inverse spinel MgFe2O4 in Imma, No. 74 by RPBE (remark: the same as without the splitting, since it is a metal in RPBE) => highest phonon frequency as q → 0 including the nonanalytic term 590 cm⁻¹
spinel CdCr2O4 by r2SCAN+D4 (remark: with HSE06's ε∞) => highest phonon frequency as q → 0 including the nonanalytic term 697 cm⁻¹